Calculated properties

Calculations on monoclinic Na2MnBr6 in P21/c, No. 14 with r2SCAN+U+rVV10 shifted to the HSE06 gap yield a refractive index (589 nm, 11° from c) of 1.56, a b-axis refractive index at 589 nm of 1.75 and an index of refraction at 589 nm along a principal axis tilted 23° from a of 1.89. In the lab, Ca2Nb2O7 (P21) shows a refractive index of 2.16 (single crystal, middle principal value). In the lab, Ca2Nb2O7 (phase not stated) shows a refractive index of 2.16 (single crystal, middle principal value). With r2SCAN shifted to the HSE06 gap, we obtain for Ca2Nb2O7 in Cmc21 a refractive index at 589 nm for light polarized along a of 2.10, a b-axis refractive index at 589 nm of 2.11 and a refractive index n_c at 589 nm of 2.13. Calculations on monoclinic FrAg(NO3)2 in C2/m, No. 12 with r2SCAN shifted to the HSE06 gap yield a b-axis refractive index at 589 nm of 1.64, an index of refraction at 589 nm for light polarized perpendicular to the ab-plane of 1.66 and a refractive index at 589 nm for light polarized along a of 1.79. Calculations on monoclinic Ac(OH)2I in P21/m, No. 11 with r2SCAN+rVV10 shifted to the HSE06 gap yield a n(589 nm) nearly ⊥ bc of 2.00, a b-axis refractive index at 589 nm of 2.01 and a refractive index (589 nm, 9° from c) of 2.05. With r2SCAN shifted to the HSE06 gap, we obtain for orthorhombic Ba2NbO3N in Cmcm, No. 63 a refractive index at 589 nm for light polarized along a of 2.31, a b-axis refractive index at 589 nm of 2.53 and a refractive index n_c at 589 nm of 2.39. With r2SCAN shifted to the HSE06 gap, we obtain for orthorhombic TlP4N7 in Pmn21, No. 31 a refractive index at 589 nm for light polarized along a of 2.21, a b-axis refractive index at 589 nm of 2.17 and a refractive index n_c at 589 nm of 2.16. Calculations on monoclinic C13H16O4S2 in P21, No. 4 with r2SCAN+rVV10 shifted to the HSE06 gap yield an index of refraction at 589 nm along a principal axis tilted 47° from a of 1.65, a b-axis refractive index at 589 nm of 1.71 and a refractive index (589 nm, 33° from c) of 1.83. Calculations on trigonal KLi2AcAs2 in P-3m1, No. 164 with r2SCAN+rVV10 shifted to the HSE06 gap yield an index of refraction at 589 nm for light polarized perpendicular to the c-axis of 3.87 and a refractive index n_c at 589 nm of 4.14.